Computed values

crystal; space group; system; theory; remark; result
PtSi; Pnma; W on Si's site; PBEsol; "not checked against measurements; the crystal distorts easily, so it may depend on the cell"; "formation energy above that of the most favorable W site, at the Pt-rich extreme where the formation energy of a native defect falls to zero 2.28 eV; formation energy above that of the most favorable W site, at the Si-rich extreme where the formation energy of a native defect falls to zero 4.20 eV; formation energy relative to the most stable W site, at the midpoint of the chemical potential range 3.24 eV"
Ni1 Si2; Fm-3m; tungsten incorporated on the silicon sublattice (W_Si); r²SCAN; "not checked against measurements; the real crystal may never be dilute in its defects"; "formation energy above that of the most favorable W site, at the Ni-rich extreme where the formation energy of a native defect falls to zero 0.56 eV; formation energy above that of the most favorable W site, at the Si-rich extreme where the formation energy of a native defect falls to zero 2.81 eV; formation energy relative to the most stable W site, at the midpoint of the chemical potential range 1.69 eV"
Al1 Cu1; C2/m; tungsten incorporated on the copper sublattice (W_Cu), the 4i Cu site whose nearest neighbor is Al at 2.49 Å, cell with β = 125°; PBEsol; not checked against measurements; "formation energy above that of the most favorable W site, at the Cu-rich extreme where the formation energy of a native defect falls to zero 0.00 eV; formation energy above that of the most favorable W site, at the Al-rich extreme where the formation energy of a native defect falls to zero 0.00 eV; formation energy relative to the most stable W site, at the midpoint of the chemical potential range 0.00 eV"
TiSi2; Fddd; W on Ti's site, with a the shortest axis and c the longest; RPBE; not checked against measurements; "formation energy above that of the most favorable W site, at the Ti-rich extreme where the formation energy of a native defect falls to zero 0.00 eV; formation energy above that of the most favorable W site, at the Si-rich extreme where the formation energy of a native defect falls to zero 0.00 eV; formation energy relative to the most stable W site, at the midpoint of the chemical potential range 0.00 eV"
NbSi2; P6222; W on Si's site; r²SCAN; not checked against measurements; "formation energy above that of the most favorable W site, at the Nb-rich extreme where the formation energy of a native defect falls to zero 0.00 eV; formation energy above that of the most favorable W site, at the Si-rich extreme where the formation energy of a native defect falls to zero 6.63 eV; formation energy relative to the most stable W site, at the midpoint of the chemical potential range 3.23 eV"
Al3 Zr1; I4/mmm; tungsten incorporated on the aluminum sublattice (W_Al), the 4c Al site, D023 structure; r²SCAN; not checked against measurements; "formation energy above that of the most favorable W site, at the Al-rich extreme where the formation energy of a native defect falls to zero 2.71 eV; formation energy above that of the most favorable W site, at the Zr-rich extreme where the formation energy of a native defect falls to zero 0.14 eV; formation energy relative to the most stable W site, at the midpoint of the chemical potential range 0.84 eV"